At the mBEEF level, Mg3LaHf2 [#123] shows a calculated band gap of 0.00 eV.
At the GGA-PBEsol level, wurtzite GeC [P63mc] (-2.25% biaxial strain in the (0001) plane, other dimensions held) shows an elastic strain energy of 20.29 meV/atom and an average in-plane normal stress (+ tensile, − compressive) of -12.70 GPa.
According to r²SCAN, Ag2BrI [#123] has a bulk modulus of 43 GPa.
According to MS-PBEl, TiCrB4 [#191] has an average volume per atom of 8.0 Å³ per atom.
According to PET-OMat-S (machine-learned potential), Rb2HgF6 [#225] ([001] axis strained uniaxially by -0.8%) has an average volume per atom of 19.8 Å³ per atom.
According to GW (G0W0 from HSE06), Ge2Sb4SeTe7 [#6] (remark: doubtful) has a calculated band gap of 0.46 eV.
According to r²SCAN, Ta2WCo9 [#160] ((10-10) in-plane biaxial strain of +0.5%) has an average volume per atom of 11.6 Å³ per atom.
At the r²SCAN level, Fr4Mg2Se3S [#8] shows an effective mass of electrons of 0.24 m₀.
According to GGA-PBEsol, Cu4ScInAl2S4Se4 [#5] ((100) in-plane biaxial strain of -2%) has an effective mass of electrons of 0.17 m₀.
At the vdW-DF2 level, chalcopyrite ZnGeAs2 (pressure: 0.5 GPa) shows a G_VRH of 30.18 GPa, a VRH Young's modulus of 74.70 GPa, a c11 of 75.52 GPa, a c12 of 33.05 GPa, a c13 of 33.68 GPa and a c33 of 75.16 GPa.
At the GGA-PBEsol level, Co3Pt2 [#164] ((0001) in-plane biaxial strain of -1.5%) (remark: doubtful) shows a DOS within ~0.2 eV of EF of 0.908 states/eV per atom, a near-EF spin polarization of -36.17 %, a max. atomic spin moment ms of 1.852 μB and an elastic strain energy of 10.41 meV/atom.
According to HSE, La2Pd2Cu [#12] has a formation enthalpy of -0.75 eV atom⁻¹.
According to r²SCAN+rVV10, MgBi2O6 [#136] has a 50th-percentile optical transition energy of 4.891 eV.
According to rev-vdW-DF2, HfTiTe4 [C2/m] has a calculated band gap of 0.00 eV.
At the HSE level, MgBeCd4S6 [Cm] shows a formation enthalpy of -0.93 eV atom⁻¹.
According to r²SCAN, AlPb2TaO6 [#225] has a bulk modulus of 192 GPa.
At the AM05 level, RuIrCo4 [#12] shows a magnetic moment per atom of 1.28 μ_B/atom.
According to HSE, Na2PbI4 [#10] has a density of 4.532 g/cm³ and a nearest-neighbor distance averaged over all atoms of 3.193 Å.
At the HSE level, YNi2Zn [Pmma] shows a calculated band gap of 0.00 eV.
According to WC, Mg2Y3Tl [#164] (remark: without LO-TO splitting) has a highest phonon wavenumber at q = 0 (without LO–TO splitting) of 233 cm^-1.
According to PET-MAD-S 1.6 (machine-learned potential), ZrTa2SiC4 [#156] has a G_VRH of 85.03 GPa, a VRH Young's modulus of 222.0 GPa, a c11 of 307.9 GPa, a c12 of 117.0 GPa, a c13 of 143.0 GPa and a c33 of 289.0 GPa.
At the r²SCAN level, Ca4Au4AlCd [#47] shows a calculated band gap of 0.00 eV.
According to r²SCAN, V4W [R-3m] has a unit-cell edge length a of 4.279 Å, a cell parameter along the c axis of 13.08 Å, a density of 9.311 g/cm³ and a nearest-neighbor distance averaged over all atoms of 2.590 Å.
According to GGA-PBEsol, RuCuAl [Imma] has a magnetic moment per atom of 0.16 μ_B/atom.